Simulation summary

Sn$_2$GeSi$_3$N$_8$ (R3m), substitutional Sb impurity at the Sn site (4-fold site), substituted fraction x = 1/4 by HSE06 -> computed width of the largest electronic gap close to E$_F$ 1.919 eV, computed occupied-unoccupied gap 0.000 eV
ScIn$_2$GaO$_6$ (Cm) by HSEsol -> computed width of the largest electronic gap close to E$_F$ 3.593 eV, computed occupied-unoccupied gap 3.593 eV
Sc$_3$NO$_3$ (P2$_1$/m), substitutional Cl impurity at the O site (site 3 of 3), substituted fraction x = 1/12 by r²SCAN+rVV10 -> computed width of the largest electronic gap close to E$_F$ 1.550 eV, computed occupied-unoccupied gap 0.000 eV
Cd$_3$Zn$_2$S$_2$Se$_3$ (Cm), substitutional As impurity at the Se site (next to 1 Cd and 3 Zn), substituted fraction x = 1/9 by HSE06 (remark: doubtful: a missing or small moment may come from starting with too little spin, or none) -> computed width of the largest electronic gap close to E$_F$ 1.544 eV, total spin magnetic moment of the cell 0.000 μB, highest spin moment of any atom 0.000 μB
CuHg$_2$AlTe$_4$ (Pmn2$_1$) by HSE06 -> computed width of the largest electronic gap close to E$_F$ 1.027 eV, computed occupied-unoccupied gap 1.027 eV
BaSrSbI (R3m) by mTASK -> computed width of the largest electronic gap close to E$_F$ 2.613 eV, computed occupied-unoccupied gap 2.613 eV
HfSn$_2$SiO$_8$ (I$\bar{4}$m2), substitutional Ga impurity at the Si site, substituted fraction x = 1/4 by RS-DDH -> computed width of the largest electronic gap close to E$_F$ 3.703 eV, computed occupied-unoccupied gap 0.836 eV, total spin magnetic moment of the cell 1 μB, highest spin moment of any atom 0.204 μB
SnGe4S2Se3 (R3m), neutral Ge vacancy (site 1 of 4), 40-atom cell by HSE06 -> computed width of the largest electronic gap close to E$_F$ 0.233 eV, computed occupied-unoccupied gap 0.000 eV